Bi₂CrAlO₆ (space group #146) was studied in HSE06 hybrid DFT, where its largest local magnetic moment (spin contribution) equals 2.569 Bohr magnetons.
Within DFT (PBEsol), Sc2MoN4 (space group Fddd) is found to have a transverse acoustic velocity vT in polycrystalline form of 3.561 km s⁻¹ and a Debye temperature derived from elastic moduli of 511.3 K.